{"formula": "YTeF", "sg": "C2/m", "xc": "r2SCAN", "computed bandgap [eV]": 0.81}
{"formula": "CdSiN₂", "sg": "I4̄2d, tetragonal", "xc": "HSE06", "computed bandgap [eV]": 3.01}
{"formula": "Pb₂O₃ (lead sesquioxide)", "sg": "P2₁/c, monoclinic", "xc": "ωB97X", "computed bandgap [eV]": 6.41}
{"formula": "MnCuAs", "sg": "P4/nmm, tetragonal", "case": "(001) in-plane biaxial strain of -2%", "xc": "HSE12", "remark": "not the ground state; doubtful: it relaxed to a cell whose proportions differ from the given one's by over 8%", "computed bandgap [eV]": 0.00}
{"formula": "SrCaNCl", "sg": "R-3m", "xc": "HSE06", "computed bandgap [eV]": 3.23}
{"formula": "NbRb₃SeTe₃", "sg": "R3m, rhombohedral", "case": "(0001) in-plane biaxial strain of +1.2%", "xc": "HSE06", "computed bandgap [eV]": 1.94}
{"formula": "Al₅Cu₃", "sg": "P6̄m2, hexagonal", "xc": "rSCAN", "computed bandgap [eV]": 0.00}
{"formula": "AlRu₃Ti₂", "sg": "Cmmm, orthorhombic", "xc": "r²SCAN+SOC", "computed bandgap [eV]": 0.00}
{"formula": "RuBa₂N₂", "sg": "I4/mmm, tetragonal", "xc": "PBEsol", "computed bandgap [eV]": 0.00}
{"formula": "Al₃CuAg₂", "sg": "Cmmm, orthorhombic", "xc": "LDA", "computed bandgap [eV]": 0.00}
{"formula": "SnWMoS6", "sg": "Cm", "case": "+1% uniaxial strain along [010]", "xc": "DD-PBE0", "computed bandgap [eV]": 0.69}
{"formula": "Cd2HgZnTe4", "sg": "Pm", "xc": "PBEsol", "computed bandgap [eV]": 0.32}